First-principles data

Q: What does r2SCAN give for orthorhombic Ho2Al (100) (Pnma, no. 62) (Ho termination above Ho and Al)?
A: The work function is 2.88 eV.

Q: What does r2SCAN+rVV10 give for monoclinic PaCl5 (110) (C2/c, no. 15) (Cl termination above Cl and Cl)?
A: The surface energy is 0.09 J/m2.